Nb2Mo3Se10 in Cm, (001) plane strained biaxially by -3.6% | optB88-vdW | D(E) averaged from about 0.4 eV below to about 0.4 eV above E_F: 0.310 states/eV per atom
Hf4Pt4Zn3Cd in P-1, +2.4% biaxial strain in the (010) plane, other dimensions held | r2SCAN | D(E) averaged from about 0.4 eV below to about 0.4 eV above E_F: 0.396 states/eV per atom | strain energy: 22.42 meV per atom | average in-plane normal stress (+ tensile, − compressive): 8.229 GPa
HfZr2CrC4 in P1, P1 ordering | HSE03 | D(E) averaged from about 0.4 eV below to about 0.4 eV above E_F: 0.208 states/eV per atom | spin polarization ratio near the Fermi energy: 47.26 % | highest spin moment of any atom: 2.511 μ_B
AuAgSn4 in Fd-3m | r2SCAN | D(E) averaged from about 0.4 eV below to about 0.4 eV above E_F: 0.449 states/eV per atom | E − E(P4/mmm ordering): 0.567 meV per atom
HfSn3S4Se2Te2 in Cm, (001) plane strained biaxially by -1.6% | r2SCAN+D3(BJ) | D(E) averaged from about 0.4 eV below to about 0.4 eV above E_F: 0.194 states/eV per atom | strain energy: 2.686 meV per atom | average in-plane normal stress (+ tensile, − compressive): -0.991 GPa
Ti4SnS7Se3 in P3m1 | vdW-DF3-opt2 | D(E) averaged from about 0.4 eV below to about 0.4 eV above E_F: 0.307 states/eV per atom
Sb3AsS3 in R-3m, (0001) plane strained biaxially by +0.75% | r2SCAN+D3(BJ) | D(E) averaged from about 0.4 eV below to about 0.4 eV above E_F: 0.086 states/eV per atom | strain energy: 0.890 meV per atom | average in-plane normal stress (+ tensile, − compressive): 0.753 GPa
Nb4W2Si3Ge in Amm2 | r2SCAN+SOC | D(E) averaged from about 0.4 eV below to about 0.4 eV above E_F: 0.556 states/eV per atom
CoPt3Al12 in P4/mmm, -2.25% biaxial strain in the (001) plane | LDA | D(E) averaged from about 0.4 eV below to about 0.4 eV above E_F: 0.406 states/eV per atom
Ta2MoCo8Ni in P3m1 | SOGGA | D(E) averaged from about 0.4 eV below to about 0.4 eV above E_F: 1.417 states/eV per atom | spin polarization ratio near the Fermi energy: -22.47 % | highest spin moment of any atom: 1.379 μ_B
Au8InSn2 in C2/m | PBEsol | D(E) averaged from about 0.4 eV below to about 0.4 eV above E_F: 0.335 states/eV per atom
La3Cr2N6 in I4/mmm, AFM, alternating (100) planes | r2SCAN | D(E) averaged from about 0.4 eV below to about 0.4 eV above E_F: 0.449 states/eV per atom
Ag12NiIn3 in P4/mmm, -2.4% [001] uniaxial strain | PBEsol | D(E) averaged from about 0.4 eV below to about 0.4 eV above E_F: 0.366 states/eV per atom | strain energy: 1.145 meV per atom | longitudinal stress in uniaxial tension (+) or compression (−): -0.809 GPa
FeBi2 in I4/mcm, spins up-up-down-down | PBEsol | D(E) averaged from about 0.4 eV below to about 0.4 eV above E_F: 1.056 states/eV per atom | highest spin moment of any atom: 2.332 μ_B
SrAg2IrF8 in P2/m | PBEsol | D(E) averaged from about 0.4 eV below to about 0.4 eV above E_F: 0.503 states/eV per atom | spin polarization ratio near the Fermi energy: -26.27 % | highest spin moment of any atom: 0.523 μ_B
ZrNbHg6 in Amm2 | HSE06 | D(E) averaged from about 0.4 eV below to about 0.4 eV above E_F: 0.524 states/eV per atom
NbTe2 in P-6m2, -3% uniaxial strain along [1-100] | HSE06+D3(BJ) | D(E) averaged from about 0.4 eV below to about 0.4 eV above E_F: 0.584 states/eV per atom | strain energy: 8.419 meV per atom | longitudinal stress in uniaxial tension (+) or compression (−): -3.714 GPa
Ti3AlC2 in P63/mmc, +1.5% shear strain between [1-100] and [0001] | TM | D(E) averaged from about 0.4 eV below to about 0.4 eV above E_F: 0.316 states/eV per atom
Ti10PdPt in C2/m | HSE06 | D(E) averaged from about 0.4 eV below to about 0.4 eV above E_F: 0.826 states/eV per atom
Mn3P in I-4, -1.6% [001] uniaxial strain | PBEsol | D(E) averaged from about 0.4 eV below to about 0.4 eV above E_F: 1.159 states/eV per atom | spin polarization ratio near the Fermi energy: 0.39 % | highest spin moment of any atom: 0.863 μ_B | strain energy: 2.963 meV per atom | longitudinal stress in uniaxial tension (+) or compression (−): -6.151 GPa
Ta4W3Ru in Pmmm | BLYP | D(E) averaged from about 0.4 eV below to about 0.4 eV above E_F: 0.526 states/eV per atom
Mn3Fe9NiPt2 in Cm | HSE06 | D(E) averaged from about 0.4 eV below to about 0.4 eV above E_F: 0.417 states/eV per atom | spin polarization ratio near the Fermi energy: -47.46 % | highest spin moment of any atom: 3.620 μ_B
Ca2PdPt5Al4 in Cmmm | r2SCAN (remark: doubtful) | D(E) averaged from about 0.4 eV below to about 0.4 eV above E_F: 0.251 states/eV per atom
Hf5CrN6 in C2/m | PBEsol+SOC (remark: not the ground state) | D(E) averaged from about 0.4 eV below to about 0.4 eV above E_F: 0.514 states/eV per atom | highest spin moment of any atom: 0.001 μ_B
Mg12Zn2In3Ga in P-6, +1% biaxial strain in the (10-10) plane | PBEsol | D(E) averaged from about 0.4 eV below to about 0.4 eV above E_F: 0.394 states/eV per atom | strain energy: 1.314 meV per atom | average in-plane normal stress (+ tensile, − compressive): 0.863 GPa
AgAuGa2Te8 in P-1 | r2SCAN | D(E) averaged from about 0.4 eV below to about 0.4 eV above E_F: 0.412 states/eV per atom
Co8InGaAl6 in Fmmm | optPBE-vdW | D(E) averaged from about 0.4 eV below to about 0.4 eV above E_F: 0.569 states/eV per atom
Ag3Au5Al6 in Amm2, P = 5 GPa | MVS (remark: doubtful) | D(E) averaged from about 0.4 eV below to about 0.4 eV above E_F: 0.185 states/eV per atom
CrPt6Cu in I4/mmm | BEEF-vdW | D(E) averaged from about 0.4 eV below to about 0.4 eV above E_F: 1.063 states/eV per atom | spin polarization ratio near the Fermi energy: 16.38 % | highest spin moment of any atom: 2.538 μ_B
TaW4MoC6 in P3m1 | r2SCAN-L | D(E) averaged from about 0.4 eV below to about 0.4 eV above E_F: 0.449 states/eV per atom
InB7P6As2 in P3m1, (0001) in-plane biaxial strain of +1.6%, no out-of-plane cell relaxation | HSE06+D3(BJ) | D(E) averaged from about 0.4 eV below to about 0.4 eV above E_F: 0.073 states/eV per atom
Fe2RuNi2Cu in C2, spins parallel | HSEsol (remark: doubtful: the run may have ended in a false, metastable or unconverged electronic or spin state) | D(E) averaged from about 0.4 eV below to about 0.4 eV above E_F: 0.459 states/eV per atom | spin polarization ratio near the Fermi energy: -21.64 % | highest spin moment of any atom: 3.369 μ_B